[DFT (r2SCAN)] MgPdPt4As (P4/mmm): field gradient Vzz (Mg) = -0.30 ×10²¹ V/m², field gradient's asymmetry (Mg) = 0.00, quadrupole coupling size (Mg) = 1.45 MHz, highest NQR line (Mg) = 0.434 MHz, field gradient Vzz (As) = 3.64 ×10²¹ V/m², field gradient's asymmetry (As) = 0.00
[DFT (r2SCAN)] Lu3SnC (Pm-3m): mean Bader charge (Lu) = 1.50 e, mean Bader charge (Sn) = -2.16 e, mean Bader charge (C) = -2.35 e
[DFT (r2SCAN)] Ca3NiPd2Pt6 (R-3m, rhombohedral): volume = 17.9 Å³/atom
[DFT (r2SCAN)] LiAcRuH6 (P-6m2, hexagonal): electron mass (in the ab plane) = 2.0 m_e, electron mass (along c) = 0.67 m_e
[r2SCAN+U+rVV10] RbZn2MnCl8 (P-1): electrons per atom (filled shells, Rb 4p) = 6.0, band centre from the valence band top (filled shells, Rb 4p) = -8.87 eV, electrons per atom (filled shells, Zn 3d) = 10, band centre from the valence band top (filled shells, Zn 3d) = -5.48 eV, electrons per atom (filled shells, Mn 3d) = 5.1, band centre from the valence band top (filled shells, Mn 3d) = -3.97 eV
[DFT (r2SCAN)] Cu2AgZn8 (C2/m, monoclinic): absorption of a small sphere in water (400 to 700 nm) = 10 μm²/μm³, absorption of a small sphere in water (700 to 1350 nm) = 2.5 μm²/μm³
[r2SCAN + SOC] YBiO3 (C2/m): valence spin splitting = 0.00 meV, valence spin splitting coefficient α = 0.00 eV Å, conduction spin splitting = 0.00 meV, conduction spin splitting coefficient α = 0.00 eV Å
[DFT (r2SCAN)] Ir3In2Sn2 (C2/m, monoclinic), 119Sn Mössbauer parameters: isomer shift against CaSnO3 or SnO2 (Sn) = 1.80 mm/s, quadrupole splitting (Sn) = -0.86 mm/s, field gradient Vzz (Sn) = 9.22 ×10²¹ V/m², field gradient's asymmetry (Sn) = 0.89